clean Mo(100), recoil ejection of Mo from the surface, Mo PKA (outermost, 9 Mo–Mo bonds to the surface), E_PKA = 6.766 eV at 0° to the outward normal, 0.79 nm² cell, 0 K, 1 trajectory; r2SCAN molecular dynamics; force pulling the Mo back (at 167.36 fs) 0.58 eV/Å; force pulling the Mo back (at 209.36 fs) 0.36 eV/Å; force pulling the Mo back (at 269.36 fs) 0.18 eV/Å